First-principles data

[r2SCANh] SiC2 (silicon dicarbide) (P43212): calculated E_g = 2.94 eV
[r2SCANh] pyrochlore Hg2Ta2O7: calculated E_g = 1.89 eV [experimental value: band gap = 1.8 eV]
[r2SCANh] RbSnBi (C2221): calculated E_g = 1.60 eV
[HSE06 hybrid DFT] ThRu4As10P2 (C2/m): calculated E_g = 0.39 eV
[HSE06 hybrid DFT] Th4TiGe4MoN14 (Cm): calculated E_g = 3.30 eV
[HSE06 hybrid DFT] As2Te2Se (R-3m): calculated E_g = 0.83 eV [experimental value: As2Te2Se (amorphous): optical gap = 0.89 eV (optical absorption edge)]
[DFT (PBEsol)] YSc2Zr (R-3m): calculated E_g = 0.00 eV
[r2SCAN+rVV10] Ag3Al5Se9 (Pna21): calculated E_g = 1.89 eV
[r2SCAN meta-GGA] HfW24O50 (P3): calculated E_g = 0.68 eV
[HSE06 hybrid DFT] SrRhIrP2 (P3221): calculated E_g = 0.62 eV
[DD-r2SCANH with spin-orbit coupling] Y4Zr3O12 (P-1): calculated E_g = 6.83 eV
[HSE06 hybrid DFT] Cs8Hf5O2H2F30 (P-1): calculated E_g = 6.89 eV